Fe7Co (space group Im-3m), -3% uniaxial strain along [110], other dimensions held | PBE (remark: doubtful) | strain energy per atom 11.14 meV per atom
orthorhombic germanium disulfide | HSE06 | computed VBM–CBM gap 3.48 eV [measured: GeS2 (phase not stated): band gap 3.4 eV]